Cu2ZnI4 (P-42m) | r2SCAN | formation energy: -0.55 eV per atom
ordered LaAu2Zn0.5Cd1.5 (C222) | WC (remark: doubtful: it includes the strain energy of another functional's geometry) | formation energy: -0.51 eV per atom
Mo2SnS2Se4 (P3m1) | HSE06 (remark: doubtful: it includes the strain energy of another functional's geometry) | formation energy: -0.48 eV per atom
TiRu2Ge (P4/mmm) | PBEsol | formation energy: -0.65 eV per atom